| formula | case | theory | remark | result |
|---|---|---|---|---|
| monoclinic (P21/c) Hf0.5Zr0.5O2 with Ge on 6.25% of the cation sites | clamped to the polar phase's (111) plane at +1% biaxial strain, in its own lowest orientation, one quasi-random Hf15Zr15Ge2O64 cell | r²SCAN+rVV10 | not checked against measurements; the monoclinic phase is strongly distorted | direction-averaged clamped-strain static permittivity 32.9; static permittivity normal to the film at fixed strain, with its long axis at about 55° to the film's normal, its twofold axis at about 55° to the film's normal and the normal within its acute angle 24.3; ⟨ε$_∞$⟩ 4.70; ε$_{min}$^S (static, smallest principal value) 17.5; intermediate principal value of the clamped static dielectric tensor 27.4; highest principal static k value at fixed strain 53.9 |
| [Fe(H$_2$O)$_6$]^3+ + C$_2$H$_6$O$_7$P$_2$^2- = [Fe(C$_2$H$_7$O$_7$P$_2$)(OH)(H$_2$O)$_4$]^+ + H$_2$O (aqueous) | ligand, in any protonation state: 1-hydroxyethane-1,1-diphosphonate | r²SCAN-D4/SMD//B3LYP-D4 with no outer waters | the same calculation in ωB97M-V/SMD missed its lab check; the method's mean absolute error on like measurements is 8.8 log units | log₁₀ K$_{bind}$ (25 °C) 26.3 |
| amorphous In-Ga-Zn oxide (In:Ga:Zn = 1:3:2) | O atom (bonded to 2 Ga and 1 Zn at 1.82 to 1.98 Å), defect-free, quenched sample 4 | r²SCAN | such values missed their lab check; a learned potential made the glass | ¹⁷O C_Q 4.69 MHz; asymmetry η$_Q$ of the quadrupole coupling tensor 0.45 |
| a single Rh adatom on Rh(110) | - | transition-state theory on RPBE with PBEsol's prefactor | the same calculation in r2SCAN+rVV10 missed its lab check on barriers; functionals disagree on its spin; the prefactor is assumed, and may be tenfold off | exchange rate per path with a surface atom at 25 °C 0.11 s⁻¹; exchange rate per path with a surface atom at 100 °C 49 s⁻¹; exchange rate per path with a surface atom at 250 °C 49000 s⁻¹; exchange rate per path with a surface atom at 400 °C 2.2e+06 s⁻¹ |